First-principles data

DFT-HSE06 gives Ti2NbMoSi4 [No. 47] a near-Fermi-level density of states (DOS, window half-width ≈ 0.2 eV) of 0.359 states/eV per atom.
r2SCAN+rVV10 predicts that Y2PdAu3Ga4 [No. 115] has a near-Fermi-level density of states (DOS, window half-width ≈ 0.2 eV) of 0.440 states/eV per atom.
revTPSS gives CdSiN2 [No. 166] a near-Fermi-level density of states (DOS, window half-width ≈ 0.2 eV) of 0.201 states/eV per atom and a mean Fermi velocity ⟨vF⟩ of 2.404 10⁵ m/s.
rVV10 predicts that Ni7Ge [P-6m2] (+3.6% biaxial strain in the (0001) plane) has a near-Fermi-level density of states (DOS, window half-width ≈ 0.2 eV) of 1.649 states/eV per atom, a spin polarization P close to the Fermi level of -68.00 %, a maximum atom-resolved spin moment of 0.679 μB, an E(ε) − E(0) of 26.42 meV per atom and a mean in-plane stress σ∥ (positive = tensile) of 9.500 GPa.
PBEsol+SOC gives MoCu5 [No. 189] (with the lattice vectors of MoNi5) a near-Fermi-level density of states (DOS, window half-width ≈ 0.2 eV) of 0.429 states/eV per atom.
DFT-r2SCAN gives MoCo2Cu [No. 139] a near-Fermi-level density of states (DOS, window half-width ≈ 0.2 eV) of 0.574 states/eV per atom and a mean Fermi velocity ⟨vF⟩ of 3.821 10⁵ m/s.
DFT (LDA) predicts that Y8Fe [No. 189] has a near-Fermi-level density of states (DOS, window half-width ≈ 0.2 eV) of 1.422 states/eV per atom, a spin polarization P close to the Fermi level of -2.32 % and a maximum atom-resolved spin moment of 0.802 μB.
OFR2 gives NiPt3Te4 [No. 69] (under biaxial strain of +2% in the (001) plane) a near-Fermi-level density of states (DOS, window half-width ≈ 0.2 eV) of 0.152 states/eV per atom.
r2SCAN+SOC gives CrCoPd6 [No. 123] (remark: not the ground state) a near-Fermi-level density of states (DOS, window half-width ≈ 0.2 eV) of 1.288 states/eV per atom, a maximum atom-resolved spin moment of 3.310 μB and a largest orbital moment magnitude on any atom of 0.073 μB.
DFT-PBEsol predicts that PtSn4-type IrSn4 (uniaxial strain ε = +2% along [001]) (remark: doubtful) has a near-Fermi-level density of states (DOS, window half-width ≈ 0.2 eV) of 0.430 states/eV per atom and an E(ε) − E(0) of 3.544 meV per atom.
DFT-HSE06 gives B2 PdAl [No. 221] (with the lattice vectors of PdGa) a near-Fermi-level density of states (DOS, window half-width ≈ 0.2 eV) of 0.261 states/eV per atom, a mean Fermi velocity ⟨vF⟩ of 11.94 10⁵ m/s, an arithmetic mean of the Voigt and Reuss shear moduli of 52.09 GPa, a Young's modulus E in the Hill approximation of 139.2 GPa, a C11 of 182.9 GPa and a C12 of 121.0 GPa.
vdW-DF predicts that Ge3Te4 [No. 166] (remark: doubtful) has a near-Fermi-level density of states (DOS, window half-width ≈ 0.2 eV) of 0.533 states/eV per atom.
DFT-r2SCAN gives Ti3Ru2Ga3 [P-62m] a near-Fermi-level density of states (DOS, window half-width ≈ 0.2 eV) of 0.654 states/eV per atom.
DFT-HSE06 predicts that Pu4As3P [Pm-3m] (+0.5% biaxial strain in the (001) plane) (remark: doubtful: the cells may be in different spin or electronic states, so their differences needn't come from the stated change) has a near-Fermi-level density of states (DOS, window half-width ≈ 0.2 eV) of 0.614 states/eV per atom, a spin polarization P close to the Fermi level of 92.52 % and a maximum atom-resolved spin moment of 4.704 μB.
MS-B86bl predicts that W3Mo4 [Fmm2] (at 6 GPa) has a near-Fermi-level density of states (DOS, window half-width ≈ 0.2 eV) of 0.550 states/eV per atom.
DFT-PBEsol predicts that AuPTe [No. 8] (uniaxial strain ε = +2.4% along [010]) (remark: doubtful: the k-mesh, or the interpolation on it, may be too coarse) has a near-Fermi-level density of states (DOS, window half-width ≈ 0.2 eV) of 0.301 states/eV per atom.
PBEsol+SOC gives Y3MnAl3Si2 [P-62m] a near-Fermi-level density of states (DOS, window half-width ≈ 0.2 eV) of 0.585 states/eV per atom, a maximum atom-resolved spin moment of 2.263 μB and a largest orbital moment magnitude on any atom of 0.040 μB.
v2-sregTM predicts that V5RhGa2 [No. 115] has a near-Fermi-level density of states (DOS, window half-width ≈ 0.2 eV) of 0.635 states/eV per atom.
rev-vdW-DF2 gives GaAlBi2 [P63mc] (remark: doubtful) a near-Fermi-level density of states (DOS, window half-width ≈ 0.2 eV) of 0.601 states/eV per atom.
DFT-r2SCAN gives Ti4RuAu [P4/mmm] a near-Fermi-level density of states (DOS, window half-width ≈ 0.2 eV) of 0.559 states/eV per atom.
DFT-r2SCAN gives LaLuCu2O5 [No. 8] (uniaxial strain ε = +3.6% along [010]) a near-Fermi-level density of states (DOS, window half-width ≈ 0.2 eV) of 0.256 states/eV per atom, an E(ε) − E(0) of 8.186 meV per atom and a uniaxial stress (tension positive) of 5.429 GPa.
DFT (LDA) predicts that UFeS3 [No. 63] (+2.4% strain along [001], no Poisson relaxation) has a near-Fermi-level density of states (DOS, window half-width ≈ 0.2 eV) of 1.457 states/eV per atom, a spin polarization P close to the Fermi level of 85.65 %, a maximum atom-resolved spin moment of 1.613 μB, an E(ε) − E(0) of 6.852 meV per atom and a uniaxial stress (tension positive) of 5.499 GPa.
OFR2 predicts that Ta [No. 66] has a near-Fermi-level density of states (DOS, window half-width ≈ 0.2 eV) of 0.822 states/eV per atom.
DFT-r2SCAN predicts that Ca3Ag2Ga [P4/mmm] (-2% biaxial strain in the (100) plane) has a near-Fermi-level density of states (DOS, window half-width ≈ 0.2 eV) of 0.580 states/eV per atom and a mean in-plane stress σ∥ (positive = tensile) of -1.571 GPa.
DFT-PBEsol gives SrPtCd6 [No. 123] a near-Fermi-level density of states (DOS, window half-width ≈ 0.2 eV) of 0.493 states/eV per atom.
DFT-r2SCAN gives InSn3 [No. 122] (remark: doubtful: the k-mesh, or the interpolation on it, may be too coarse) a near-Fermi-level density of states (DOS, window half-width ≈ 0.2 eV) of 0.403 states/eV per atom.
SOGGA11 predicts that Ti3V2 [No. 166] has a near-Fermi-level density of states (DOS, window half-width ≈ 0.2 eV) of 1.855 states/eV per atom.
optPBE-vdW gives Ru2NiAl3 [P4/mmm] a near-Fermi-level density of states (DOS, window half-width ≈ 0.2 eV) of 0.574 states/eV per atom.
optB88-vdW gives YRh2B2C [No. 139] (under 20 GPa) a near-Fermi-level density of states (DOS, window half-width ≈ 0.2 eV) of 0.323 states/eV per atom.
DFT-r2SCAN predicts that MoIrCo3Ni3 [No. 115] has a near-Fermi-level density of states (DOS, window half-width ≈ 0.2 eV) of 1.031 states/eV per atom, a spin polarization P close to the Fermi level of -0.49 % and a maximum atom-resolved spin moment of 1.810 μB.
OFR2 gives Au4Ag4Ge [No. 139] a near-Fermi-level density of states (DOS, window half-width ≈ 0.2 eV) of 0.298 states/eV per atom.
SOGGA gives Ru6CoNi3 [No. 99] (with the lattice vectors of Fe6CoNi3) a near-Fermi-level density of states (DOS, window half-width ≈ 0.2 eV) of 1.157 states/eV per atom and a maximum atom-resolved spin moment of 0.000 μB.